First-principles data

We ran PBEsol (partly with r2SCAN force constants) + T-matrix on a substitutional Pt impurity at the Ga site in GaInO4Zn (space group R3m) (modeled as ordered, uncharged defect, 1 unpaired e⁻) (remark: not checked against measurements; leaves out scattering by the defect's spin or reorientation; the real, disordered material conducts heat much less well) and found that its lowest resonant phonon-scattering frequency (sharp or broad, from the scattering phase shifts) is 1.6 THz.
When a substitutional Na impurity at the C site in 3C-CSi (relaxed off-site Na configuration, +3 charge state) is calculated with PBEsol (partly with r2SCAN force constants) + T-matrix (remark: not checked against measurements; the defect's scattering is probably a little low; a charged defect's resonance can depend on the cell's size; from a small supercell, whose images affect the defect strongly; rough, as a distortion around the defect is nearly unstable), the lowest resonant phonon-scattering frequency (sharp or broad, from the scattering phase shifts) is 2.2 THz.